First-principles data

formula	symmetry	case	method	ΔE_CO* (r2SCAN) [eV]
(0001)-oriented Zr16Cd5Ga5N8 surface	P-6m2, #187	-	DFT-r2SCAN	-0.35
KHf3N4	R-3m	(0001) surface, slab: large	DFT-r2SCAN	-0.48
(111)-oriented Ta3Al3C surface	Fd-3m, #227	-	DFT-r2SCAN	-2.28
Zr4GaPb2N2	P3m1	(0001) surface, slab: large	DFT-r2SCAN	-0.58